{"formula": "low-density amorphous InGaZnO4 (5.24 g/cm³)", "case": "Ga atom (with a share of the trapped electrons; neighbours O at 1.87, 1.90 and 1.92 Å; nearest metal Zn at 2.51 Å; 1.81 Å from the defect) at an O vacancy (charge 0; the missing O was bonded to 1 In, 1 Ga and 1 Zn; nearest metals Zn at 1.6 Å, Ga at 1.8 Å, In at 2.5 Å, Zn at 2.6 Å and In at 3.1 Å)", "xc": "HSE06 ΔSCF on r2SCAN geometries", "remark": "not checked against measurements; a learned potential made the glass", "XPS chemical shift ΔEb of the Ga 2p level relative to its mean in the defect-free film [eV]": -0.62}
{"formula": "a-In–Ga–Zn–O with cation ratio In:Ga:Zn = 1:3:2", "case": "Ga atom (neighbours O at 1.86, 1.93, 1.96 and 2.06 Å; H at 1.76 and 2.15 Å; nearest metal Zn at 2.86 Å; 1.76 Å from the defect) at an O vacancy holding two H (charge 0; as two H on metals; the missing O was bonded to 2 In and 1 Ga; nearest metals In at 1.8 Å, Ga at 1.8 Å, In at 2.3 Å, Ga at 3.1 Å and Ga at 3.2 Å)", "xc": "r2SCAN ΔSCF", "remark": "not checked against measurements; a learned potential made the glass", "XPS chemical shift ΔEb of the Ga 2p level relative to its mean in the defect-free film [eV]": 0.46}
{"formula": "a-In–Ga–Zn–O with cation ratio In:Ga:Zn = 1:3:6", "case": "Ga atom (neighbours O at 1.80, 1.82, 1.85 and 2.01 Å; nearest metal Zn at 2.87 Å; 2.4 Å from the defect) at interstitial H (charge +1; as a hydroxyl; nearest metals Ga at 2.4 Å, In at 2.6 Å, In at 2.6 Å, Zn at 2.7 Å and Zn at 2.9 Å)", "xc": "r2SCAN ΔSCF", "remark": "not checked against measurements; a learned potential made the glass; without the cell's charged background, about 0.2 eV higher per unit of positive charge", "XPS chemical shift ΔEb of the Ga 2p level relative to its mean in the defect-free film [eV]": 0.02}
{"formula": "amorphous In-Ga-Zn oxide (In:Ga:Zn = 2:3:1)", "case": "Ga atom (with a share of the trapped electrons; neighbours O at 1.92, 1.92, 1.96 and 2.02 Å; nearest metal Ga at 2.65 Å; 2.22 Å from the defect) at an O vacancy holding one H (charge -1; as H on metal; the missing O was bonded to 1 In and 2 Ga; nearest metals Ga at 2.0 Å, In at 2.1 Å, Ga at 2.2 Å, Ga at 2.6 Å and Ga at 3.4 Å)", "xc": "LAK ΔSCF on r2SCAN geometries", "remark": "not checked against measurements; a learned potential made the glass; it may ionize in a larger cell; metals trap two of the electrons, and in HSE06 such forms are almost never as stable as charge +1; without the cell's charged background, about 0.2 eV higher per unit of positive charge", "XPS chemical shift ΔEb of the Ga 2p level relative to its mean in the defect-free film [eV]": -1.00}
{"formula": "a-In–Ga–Zn–O with cation ratio In:Ga:Zn = 2:2:1", "case": "metal with a share of the trapped electrons at interstitial H (charge -1; with two electrons trapped on metals)", "xc": "HSE06 ΔSCF on r2SCAN geometries", "remark": "not checked against measurements; a learned potential made the glass; without the cell's charged background, about 0.2 eV higher per unit of positive charge; some sites may ionize in a larger cell; some sites aren't minima in HSE06; some sites include a lasting rearrangement of the glass; most sites are probably less stable than at charge +1", "ΔEB(Ga 2p) relative to the Ga average in the defect-free film (mean of 10 sites where the atom is Ga) [eV]": -0.61, "minimum Ga 2p core-level binding-energy shift over 10 Ga sites (relative to the Ga mean in the defect-free film) [eV]": -0.83, "Ga 2p core-level shift (CLS) from the mean Ga 2p BE of the defect-free film, maximum across the 10 sites that are Ga [eV]": -0.42, "ΔEB(In 3d) relative to the In average in the defect-free film (mean of 39 sites where the atom is In) [eV]": -0.44, "minimum In 3d core-level binding-energy shift over 39 In sites (relative to the In mean in the defect-free film) [eV]": -1.06, "In 3d core-level shift (CLS) from the mean In 3d BE of the defect-free film, maximum across the 39 sites that are In [eV]": 0.03}
{"formula": "GaN", "case": "vacant N site adjacent to an interstitial H atom (Va_N–H_i), charge 0, atom: Ga with 1 H at 1.67 Å and 3 N at 1.92 to 1.93 Å, 1.7 Å from the defect", "xc": "r2SCAN ΔSCF", "remark": "such values missed their lab check, which had only other elements", "Ga 2p core-level shift relative to the perfect crystal [eV]": 0.32, "Ga 2p initial-state CLS vs. defect-free bulk [eV]": 0.52, "final-state contribution to the Ga 2p core-level shift relative to the perfect crystal [eV]": -0.20}
{"formula": "Al2O3 film on the Al0.25Ga0.75N(0001) substrate", "case": "Ga atom (bonded to 2 N at 1.84 to 1.85 Å and 1 O at 1.92 Å; 1.9 Å from the defect's centre; 1.5 Å into the Al0.25Ga0.75N from the interface at the Ga face (0001) of Al0.25Ga0.75N) at an N vacancy (charge +3; 1.5 Å into the Al0.25Ga0.75N from the interface at the Ga face (0001) of Al0.25Ga0.75N) in a stack", "xc": "r2SCAN ΔSCF on HSE06 geometries", "remark": "atoms' shifts narrowly missed their lab check; one small model of the interface; the glass has partly ordered; includes a wider rearrangement of the stack; atoms move off their sites; not converged with the cell's size", "Ga 2p core-level shift relative to the mean binding energy inside defect-free Al0.25Ga0.75N [eV]": 2.28}
{"formula": "a-In–Ga–Zn–O with cation ratio In:Ga:Zn = 2:1:1", "case": "Ga atom (neighbours O at 1.86, 1.87, 1.91, 1.92 and 2.18 Å; nearest metal Zn at 2.85 Å; 2.5 Å from the defect) at interstitial H (charge +1; as a hydroxyl; nearest metals Zn at 2.4 Å, Ga at 2.5 Å, In at 2.6 Å, In at 2.7 Å and In at 2.7 Å)", "xc": "LAK ΔSCF on r2SCAN geometries", "remark": "not checked against measurements; a learned potential made the glass; without the cell's charged background, about 0.2 eV higher per unit of positive charge", "XPS chemical shift ΔEb of the Ga 2p level relative to its mean in the defect-free film [eV]": 0.11}